At the r2SCAN with HSE06 band edges level, Ba_K in K2UO4 in I4/mmm, no. 139 shows a (+1/0) donor level above the valence band of 2.84 eV and a (+1/0) donor level below the conduction band of 1.08 eV. According to r2SCAN meta-GGA, the Y4TiO4Se4 (0 1 0) surface in C2/m, no. 12 (terminated by Se (out of Y4TiO4Se4) over Y4TiO4Se3 (out of Y4TiO4Se4) and Y4TiO4Se4) has an occupied surface-state energy relative to the VBM of 0.38 eV, a depth of empty surface states below the conduction band minimum of 0.13 eV and a mean of the two principal surface stresses (tension positive) of 0.7 N/m. According to HSE06 hybrid DFT, the ScMoF6 (1 1 0) surface in Fm-3m, no. 225 (terminated by a half layer of F over ScMoF2, from the bulk band edges) has an E_vac − E_VBM of 7.9 eV. At the HSE06 hybrid DFT level, Ta_Al in alumotantite (AlTaO4) (remark: further charges may be stable) shows a (+2/0) transition level above the valence band of 4.19 eV, a (+2/0) transition level below the conduction band of 0.77 eV, a (0/-2) transition level above the valence band of 4.61 eV and a (0/-2) transition level below the conduction band of 0.35 eV. At the r2SCAN meta-GGA level, a N_O-Y_Al pair in corundum (Al2O3) shows an association energy (> 0 is attractive) for N_O^{+1} + Y_Al^{0} → (N_O-Y_Al)^{+1} of 0.42 eV, an association energy (> 0 is attractive) for N_O^{0} + Y_Al^{0} → (N_O-Y_Al)^{0} of 0.11 eV and an association energy (> 0 is attractive) for N_O^{-1} + Y_Al^{0} → (N_O-Y_Al)^{-1} of -0.23 eV. At the r2SCAN meta-GGA level, the ZnSnP2 (0 0 1) surface in P-4m2, no. 115 (terminated by a half layer of Zn over P) shows a shift of the outer Zn atoms toward the vacuum, relative to the slab midplane of -1.00 angstrom. According to r2SCAN meta-GGA, the Bi2MgO4 (2 0 -1) surface in C2/m, no. 12 (terminated by Bi over O, from the bulk band edges) has an electron affinity of 2.8 eV. According to r2SCAN meta-GGA, the half-Heusler NbRuSb (1 1 1) surface (terminated by Sb over Ru, from the bulk band edges) has an E_vac − E_VBM of 5.0 eV. According to HSE06 hybrid DFT, V_Bi in Bi3(TeO6)(BO3) in P63, no. 173 (remark: further charges may be stable) has a (+1/0) donor level above the valence band of 0.85 eV, a (+1/0) donor level below the conduction band of 3.18 eV, a (0/-3) transition level above the valence band of 0.99 eV and a (0/-3) transition level below the conduction band of 3.04 eV. At the r2SCAN with HSE06 band edges level, H_i in Bi2(SeO3)3 in P21/c, no. 14 shows a zero-phonon line energy E_ZPL for capture of a hole by the defect with charge -1 of 2.57 eV, a relaxation energy for hole capture in charge state -1 of 1.13 eV, a mean phonon energy Eph for capture of a hole by the -1 charge state of 90 meV, a crossing-point barrier for nonradiative multiphonon hole capture by the center in charge state -1 of 0.46 eV, a luminescence peak if a centre of charge -1 captures a hole radiatively of 1.44 eV and an emission FWHM at room temperature for hole capture in charge state -1 of 0.77 eV. According to r2SCAN meta-GGA, the LaOs4B4 (0 0 1) surface in P42/n, no. 86 (terminated by Os2B2 over La) has a shift of the outer B atoms toward the vacuum, relative to the slab midplane of -0.18 angstrom and a shift of the outer Os atoms toward the vacuum, relative to the slab midplane of -0.19 angstrom. According to r2SCAN meta-GGA, a self-trapped hole in Sr2InTaO6 in C2/m has a stabilisation energy of the self-trapped state of 0.60 eV, an Et − Ev of 1.88 eV and a lattice distortion energy of 1.28 eV.